First-principles data

formula & space group & system & theory & result & observed \\
\hline
orthorhombic AlIn3SbP3 & Pmm2 & - & PBE & crystallographic density D_x 4.474 g/cm^3; average nearest-neighbor distance 2.520 angstrom; lattice parameter along the a axis 4.266 angstrom; unit-cell parameter b 8.454 angstrom; lattice parameter c 6.031 angstrom; average distance d_avg from P to the 4 nearest atoms 2.566 angstrom & - \\
cubic NiCo3H4 & Pm-3m & - & PBEsol & net spin moment 0.43 μB per atom & - \\
α-Nb2C & Pnma & (100) surface plane, 5.4 Å thin film & PBEsol & electron work function 3.46 eV & - \\
orthorhombic SnCu2Ag & Cmcm & (001) surface plane, 6.6 Å thin film & PBEsol & surface energy σ 1.00 J/m^2 & - \\
cubic ordered Sn0.375Ge0.625 & P-43m & - & PET-MAD-S 1.6 (machine-learned potential) & E_form 0.04 eV atom⁻¹ & - \\
antiperovskite Ca3NSb & - & - & WC & bulk modulus K 64 GPa & - \\
AlZnPd & - & (110) surface slab, approx. thickness 8 Å, Hg instead of the outermost Zn & revPBE & density of states N(E) averaged over approximately E_F ± 0.2 eV 0.451 states/eV per atom & - \\
monoclinic Al2Ga2InAs5 & Cm & (010) surface plane, 6.2 Å thin film & PBE & average nearest-neighbor distance 2.493 angstrom; height difference between the highest and lowest nuclei in the film 4.792 angstrom; minimum interatomic distance 2.451 angstrom & - \\
Sc3AlN4 & Cmmm & C substituting for N (next to 1 Al and 5 Sc), 1 in 16 & r2SCAN & theoretical largest gap near E_F 0.295 eV; theoretical ε(lowest unoccupied) − ε(highest occupied) 0.000 eV & - \\
tetragonal ordered Ge0.8Si0.2 & I-4m2 & - & PBE & lattice parameter along the a axis 4.031 angstrom; lattice parameter c 28.52 angstrom & - \\
trigonal Nb2CN & P3m1 & (11-20) surface plane, 4.9 Å thin film & PBEsol & density of states N(E) averaged over approximately E_F ± 0.2 eV 0.367 states/eV per atom & - \\
zinc-blende ScN & F-43m & (110) surface, 6.8 Å film & HSE06 & theoretical E_gap 2.39 eV & bulk ScN (Fm-3m): band gap = 0.9 eV \\